With PBE-D3(BJ), we obtain for ATS-type SiO2 at 300 K and 8 bar a relative energy (quartz form = 0) of 10.2 kJ/mol per T.